First-principles data

Compound; Symmetry; Case; Functional; Mean atomic volume [Å^3/atom]
Cu2SSe; P3m1, No. 156; -; BLYP; 20.1
KNa2AgO2; I4mm, No. 107; -; MACE-MPA-0+D3(BJ) (machine-learned potential); 18.2
RuGe2; Cmce; -2% biaxial strain in the (001) plane; DFT (PBEsol); 15.8
Ge5Se4Te; C2/m; -; DFT (LDA); 22.5